First-principles data

compound; symmetry; method; result
Ag2InGa3; No. 166; DFT (r2SCAN); "silver 4d density of states at the Fermi energy per eV per silver atom 0.059; indium 5s density of states at the Fermi energy per eV per indium atom 0.11; indium 5p density of states at the Fermi energy per eV per indium atom 0.23; gallium 4s density of states at the Fermi energy per eV per gallium atom 0.13; gallium 4p density of states at the Fermi energy per eV per gallium atom 0.28"
Y3Pd2Ga7; No. 65; DFT (r2SCAN); "unscreened Drude ħω_p 4.45 eV; minimum unscreened plasma energy over polarizations 2.73 eV; energy of the lowest plasmon mode 14.05 eV; Q_LSP (−ε′/ε″) at 633 nm 0.42; solar absorptance at zero transmittance 36 %; fraction of daylight transmitted by a 10-nm-thick film 25 %"
Co3B7O13I; R3c; r2SCAN+U; abs(m_spin) on Co (SOC) 2.58 μ_B
ScAuGa2; No. 63; DFT (r2SCAN); "scandium 3d density of states at the Fermi energy per eV per scandium atom 0.79; gold 5d density of states at the Fermi energy per eV per gold atom 0.13; gallium 4s density of states at the Fermi energy per eV per gallium atom 0.070; gallium 4p density of states at the Fermi energy per eV per gallium atom 0.22"
FrMoF4; P4/mbm; r2SCAN+U; "nearest-neighbour bond length d(Mo–F) 2.03 angstrom; nearest-neighbour bond length d(Fr–F) 3.19 angstrom"
CuCo2Fe3(PO4)6; No. 1; r2SCAN+U; density of states at the Fermi level 0.12 per eV per atom
AgPdTe4; No. 10; r2SCAN+rVV10; "ε2^inter(3 eV) 6.2; ε2^inter(5 eV) 4.0"
PdCuZnAl; No. 99; DFT (r2SCAN); "second-order elastic constant C11 170 GPa; second-order elastic constant C12 137 GPa; second-order elastic constant C13 136 GPa; second-order elastic constant C33 176 GPa; second-order elastic constant C44 93.4 GPa; second-order elastic constant C66 95.7 GPa"
Hf5Ti5Sn6; No. 38; DFT (r2SCAN); "per-atom electron population of the occupied Sn(5p) states 3.1; centroid of the occupied Sn 5p PDOS (EF = 0) -3.11 eV"
PtAl4Ge; No. 123; DFT (r2SCAN); "reflectivity at 450 nm 57 %; reflectivity at 550 nm 49 %; reflectivity at 633 nm 40 %; reflectivity at 650 nm 38 %"
ZrTi3Ru2; No. 123; DFT (r2SCAN); calculated band gap Eg 0.00 eV
SrRhIrAs2; No. 119; DFT (r2SCAN); "real part of the dielectric function at 633 nm 4.5; imaginary part of the dielectric function at 633 nm 11"